Calculated properties

Within DFT-HSE06, rhombohedral NaSr3RuO6 [R-3c, no. 167] is found to have a calculated band gap of 2.93 eV.
Within DFT-r2SCAN, Mg2IrPt [P4/mmm] is found to have an absorption of a small sphere in water (400 to 700 nm) of 20 μm²/μm³ and an absorption of a small sphere in water (700 to 1350 nm) of 4.7 μm²/μm³.
Within DFT-r2SCAN, CsCl-type CaPd [Pm-3m] is found to have an electrons per atom (filled shells, Pd 4d) of 9.7 and a band centre from the Fermi level (filled shells, Pd 4d) of -2.66 eV.
Within r2SCAN+rVV10, triclinic C20H24Cl4N2O4Pd [P-1, no. 2] is found to have an energy above hull of 141 meV/atom, a cohesive energy of 4.72 eV/atom and a density of 1.83 g/cm³.
Within r2SCAN+rVV10, orthorhombic BiSbS3 [Pnma, no. 62] is found to have a hole mass (along a) of 1.6 m_e, a hole mass (along c) of 1.6 m_e and a hole mass (along b) of 1.8 m_e.
monoclinic RbAuZrTe3 [P21/m, no. 11] was studied in r2SCAN + spin-orbit coupling, where its valence spin splitting equals 0.00 meV, its valence spin splitting coefficient α equals 0.00 eV Å, its conduction spin splitting equals 0.00 meV and its conduction spin splitting coefficient α equals 0.00 eV Å.
tetragonal ZrIrGa5 [P4/mmm, no. 123] was studied in DFT-r2SCAN, where its elastic constant (C11) equals 207 GPa, its elastic constant (C12) equals 59.7 GPa, its elastic constant (C13) equals 94.1 GPa, its elastic constant (C33) equals 206 GPa, its elastic constant (C44) equals 47.3 GPa and its elastic constant (C66) equals 37.5 GPa.
Within DFT-HSE06, LiCaN [Pnma] is found to have a calculated least direct gap of 2.40 eV and a calculated band gap with spin-orbit coupling of 2.40 eV.